Calculated properties

Task: estimate the a learned potential, on slabs that it relaxed and DFT didn't result for monoclinic CaHf2SnS6 [#11].
Answer: mean surface energy of the equilibrium shape, from slabs that a learned potential relaxed and DFT didn't 0.49 J/m², share of the equilibrium shape on its main form of face, from slabs that a learned potential relaxed and DFT didn't 36 %, flatness of the equilibrium shape, from slabs that a learned potential relaxed and DFT didn't 1.59, elongation of the equilibrium shape, from slabs that a learned potential relaxed and DFT didn't 1.45 and sphericity of the equilibrium shape, from slabs that a learned potential relaxed and DFT didn't 0.85